Computed values

Within MACE-MPA-0 (machine-learned potential), IrPdSi₂ (space group Pmn2₁, orthorhombic) is found to have a volume per atom of 15 Å^3/atom.
Within PET-MAD-S 1.6 (machine-learned potential), TiZrGe (space group Cmcm, orthorhombic) (biaxially strained by +2.4% in the (001) plane) is found to have an E_strain of 13.10 meV atom⁻¹ and an average in-plane normal stress (+ tensile, − compressive) of 4.622 GPa.
Within GFN1-xTB (tight binding), Ge₃Si (space group R3m, rhombohedral) (shear strain of +3.6% between the [0001] and [112̄0] directions) is found to have a lowest zone-center optical phonon frequency (negative if imaginary) of 56.61 cm^-1.
Sr₂SiCO₆ (space group R32, rhombohedral) was studied in HSE06@PBE, where its calculated energy band gap equals 5.1 eV.